Simulation summary

Q: What does r²SCAN+rVV10 give for acetylacetone (enol) adsorbed on fluorinated monoclinic ZrO2(001), with 7.5 bridging F per nm² (coverage 0.93 per nm², intact)?
A: The shortest bond from adsorbate O to surface Zr is 2.24 Å, the largest change in O-H bond length on adsorption is -0.036 Å, the largest change in C-O bond length on adsorption is 0.021 Å and the largest change in C-C bond length on adsorption is -0.017 Å.